Computed values

Within revPBE0, monoclinic ordered SnSe0.25S0.25Te0.5 [Pm, no. 6] (remark: doubtful: it includes the strain energy of another functional's geometry) is found to have a ΔE_mix vs. Pmc21 Sn2STe and Pmc21 Sn2SeTe of 0.871 meV/atom.